First-principles data

amorphous C92H8 at 2.425 g/cm³; r2SCAN+rVV10 (remark: a learned potential made the glass); Young's modulus: 338 GPa; mean coordination: 3.25; mean bond length: 1.458 Å; formation energy: 0.531 eV/atom; pressure: 4.6 GPa
amorphous SiC19 (density 2.985 g/cm³); r2SCAN+rVV10 (remark: a learned potential made the glass); Young's modulus: 560 GPa; mean coordination: 3.70; mean bond length: 1.570 Å; formation energy: 0.640 eV/atom; pressure: 2.1 GPa
amorphous C at 3.499 g/cm³; r2SCAN+rVV10 (remark: a learned potential made the glass); Young's modulus: 1020 GPa; mean coordination: 3.93; mean bond length: 1.521 Å; formation energy: 0.596 eV/atom; pressure: 25 GPa
amorphous Si60H30C10 at 1.992 g/cm³; r2SCAN+rVV10 (remark: a learned potential made the glass); Young's modulus: 77.2 GPa; mean coordination: 3.97; mean bond length: 2.302 Å; formation energy: 0.153 eV/atom; pressure: -0.15 GPa
amorphous Si43C40O9H8 at 2.493 g/cm³; r2SCAN+rVV10 (remark: a learned potential made the glass); Young's modulus: 196 GPa; mean bond length: 1.890 Å; formation energy: -0.233 eV/atom; pressure: -8.0 GPa
amorphous B61H31N8 at 1.175 g/cm³; r2SCAN+rVV10 (remark: a learned potential made the glass); Young's modulus: 36.4 GPa; mean coordination: 5.32; mean bond length: 1.747 Å; formation energy: -0.0697 eV/atom; pressure: -0.64 GPa
amorphous BC9 (density 3.100 g/cm³); r2SCAN+rVV10 (remark: a learned potential made the glass); Young's modulus: 717 GPa; mean coordination: 3.85; mean bond length: 1.551 Å; formation energy: 0.556 eV/atom; pressure: 6.6 GPa
amorphous BCN (atomic ratio B:C:N = 26:50:24, density 3.011 g/cm³); r2SCAN+rVV10 (remark: a learned potential made the glass); Young's modulus: 526 GPa; mean coordination: 3.57; mean bond length: 1.524 Å; formation energy: 0.0371 eV/atom; pressure: 9.9 GPa
amorphous B3C4N3 (density 3.336 g/cm³); r2SCAN+rVV10 (remark: a learned potential made the glass); Young's modulus: 684 GPa; mean coordination: 3.81; mean bond length: 1.530 Å; formation energy: -0.0397 eV/atom; pressure: 26 GPa
amorphous BC (atomic ratio B:C = 59:41, density 1.949 g/cm³); r2SCAN+rVV10 (remark: a learned potential made the glass); Young's modulus: 213 GPa; mean coordination: 3.95; mean bond length: 1.646 Å; formation energy: 0.373 eV/atom; pressure: -5.3 GPa
amorphous C90B5N5 at 3.092 g/cm³; r2SCAN+rVV10 (remark: a learned potential made the glass); Young's modulus: 687 GPa; mean coordination: 3.69; mean bond length: 1.530 Å; formation energy: 0.557 eV/atom; pressure: 8.2 GPa
amorphous SiBC10.5 (density 2.232 g/cm³); r2SCAN+rVV10 (remark: a learned potential made the glass); Young's modulus: 228 GPa; mean coordination: 3.25; mean bond length: 1.555 Å; formation energy: 0.571 eV/atom; pressure: -2.6 GPa
amorphous SiCOH (atomic ratio Si:C:O:H = 17:28:10:45, density 2.309 g/cm³); r2SCAN+rVV10 (remark: a learned potential made the glass); Young's modulus: 131 GPa; mean bond length: 1.748 Å; formation energy: -0.418 eV/atom; pressure: 11 GPa
amorphous BC (atomic ratio B:C = 7:93, density 3.374 g/cm³); r2SCAN+rVV10 (remark: a learned potential made the glass); Young's modulus: 897 GPa; mean coordination: 3.94; mean bond length: 1.532 Å; formation energy: 0.569 eV/atom; pressure: 22 GPa
amorphous BCN (atomic ratio B:C:N = 36:47:17, density 2.711 g/cm³); r2SCAN+rVV10 (remark: a learned potential made the glass); Young's modulus: 391 GPa; mean coordination: 3.55; mean bond length: 1.536 Å; formation energy: 0.0343 eV/atom; pressure: 7.6 GPa
amorphous SiC1.867N0.467 (density 2.972 g/cm³); r2SCAN+rVV10 (remark: a learned potential made the glass); Young's modulus: 322 GPa; mean coordination: 3.59; mean bond length: 1.720 Å; formation energy: 0.133 eV/atom; pressure: 5.1 GPa